Ba2MgAsP [Cmc21], holes; r2SCAN+SOC; highest power factor normalised by the relaxation time at 300 K with a Seebeck coefficient of magnitude no less than 100 microvolts per K: 5.2 ×10¹⁰ W/(m K² s)